Calculated properties

gas-phase ion-pair formation e⁻ + Hf(NHtBu)(OMe)3 → Hf(OMe)3⁻ + NHtBu⁺ (rearranged) + e⁻ by PBE0-D3(BJ)//ωB97X-D3(BJ) (remark: not checked against measurements) => 0 K thermochemical threshold energy 8.81 eV
amorphous In-Zn-O with In:Zn = 1:1, In atom (bonded to 5 O; 2.60 Å from the defect) at an O vacancy holding one H (charge +1; as H on metal; the missing O was bonded to 3 In; nearest metals In at 1.9 Å, In at 2.3 Å, In at 2.6 Å, Zn at 3.3 Å and Zn at 3.3 Å) by r2SCAN meta-GGA (remark: not checked against measurements; a learned potential made the glass; includes a lasting rearrangement of the glass; without the cell's charged background, about 0.2 eV higher per unit of positive charge; with the core hole its sign may differ) => initial-state In 1s core-level binding energy shift relative to the In average in the defect-free film 0.15 eV, change in the atom's initial-state In 1s binding energy on introducing the defect -0.19 eV
Nb (niobium metal) (No. 229), substitutional V on the Nb site at the 1/2⟨111⟩ edge dislocation, slip vector 1/2⟨111⟩ on (110), line sense along ⟨112⟩, one defect per 8.0 Å of dislocation length by GGA-PBEsol => d$_{NN}$(V) at the dislocation core 2.44 Å, q_Löwdin(V) at the dislocation core 0.33 e, distance of the lowest-energy site from the dislocation core centre 0.8 Å, excess Voronoi volume of the lowest-energy site, evaluated in the undecorated dislocation core -3.1 %
Ga$_2$O$_3$ (gallia) (No. 167), corundum lattice, sheared along [2-1-10] on the (0001) plane, remaining stresses kept at zero by HSE06 on r²SCAN geometries (remark: the same calculation in r2SCAN missed its lab check) => theoretical strength in shear τ$_{th}$ (estimated at the strain of the r²SCAN stress peak) 9.11 GPa
F-terminated monoclinic HfO$_2$(001) (7.6 bridging F/nm²), Cl atom (in ClF2; bonded to 2 F, and to O of the surface) of reacted ClF3 (split into ClF2 (on O) and F (on Hf)), coverage = 0.95/nm2 by HSE06 ΔSCF on r²SCAN+rVV10 geometries (remark: its lab check passed, but had no case like this; one of several forms of this termination; the surface is metastable, as it has a lower form; other products may be lower; less sure, as electrons probably drifted into a level that the hole pulls down) => Cl 2p3/2 core-level binding energy (CLBE, from the surface's pre-adsorption vacuum level, aligned to one measured peak) 210.72 eV
amorphous Al2O3 between Mo(110) electrodes, Al atom (bonded to 3 O at 1.81 to 1.83 Å and 1 Mo at 2.70 Å; 2.3 Å into the amorphous Al2O3 from the electrode's outer plane) in a stack by PBEsol ΔSCF on r²SCAN geometries (remark: atoms' shifts narrowly missed their lab check; one small model of the interface; the stack has a lower, rebuilt form; the oxide's binding energies are probably too high) => Fermi-level-referenced Al 2p binding energy (calibrated with one measured line) 74.04 eV
aqueous cleavage of the Si-H bond of SiF3-H by F⁻ with NH4⁺, 3 additional explicit water molecules, 1 M preassociated etchant, alternative associative pathway, not the lowest path found by LC-ωPBE-D3(BJ)/SMD//B3LYP-D4 (remark: this method missed its lab check; rough, as a constrained structure stands in for a saddle) => Gibbs energy of activation at 25 °C taken as the largest increase from the reactants or any preceding minimum 65.9 kJ/mol
hydrogen interstitial defect in a-In-Sn-O, In/Sn = 9/1, charge state q = -1, hydroxyl with r(O–In) = 2.16, 2.24, 2.36 Å and r(H···O) = 1.96 Å to the next O by r2SCAN meta-GGA (remark: a learned potential made the glass; this method's wavenumbers just missed their lab check) => harmonic vibrational frequency of the O-H stretch 3458 1/cm, d(O–H) 0.979 Å, Bader charge on H 0.60 e
N-covered Ru(10-10) at a coverage of 8.7 N atoms/nm², starting from the clean surface, A = 0.92 nm² per surface cell by r²SCAN+rVV10 (remark: r2SCAN+rVV10's magnetism here may be an artefact; this method missed its lab check on level shifts) => vacuum level relative to the Fermi level 5.87 eV, ΔΦ relative to the unmodified surface 1.01 eV
an extra Mo atom in borophosphosilicate glass with three B and two P to 14 Si, charge 0, mean over cells by PBEsol on r²SCAN geometries (remark: not checked against measurements; the glass is a bond-switching model; a lower path may be missing; an electronic state is unsure) => overall barrier to travel 10 Å from the most stable position 4.15 eV
IrSi (iridium monosilicide) (No. 62), diffusion of interstitial Be, lattice constants ordered as b < a < c by optB86b-vdW on r²SCAN geometries (remark: not checked against measurements) => migration barrier in all three dimensions 1.58 eV, solution energy at the highest saddle point, relative to bulk Be 1.45 eV
amorphous In-Ga-Zn oxide (In:Ga:Zn = 1:1:2), O atom (bonded to 2 In, 1 Ga and 1 Zn; 3.59 Å from the defect) at interstitial H (charge -1; as a hydroxyl; nearest metals Zn at 2.5 Å, Zn at 2.6 Å, Zn at 2.6 Å, Zn at 2.6 Å and In at 2.7 Å) by r2SCAN meta-GGA (remark: such values missed their lab check; a learned potential made the glass; it may ionize in a larger cell; metals trap two of the electrons, and in HSE06 such forms are almost never as stable as charge +1; includes a lasting rearrangement of the glass) => ¹⁷O quadrupolar coupling constant C_Q 2.68 MHz, η (EFG) 0.29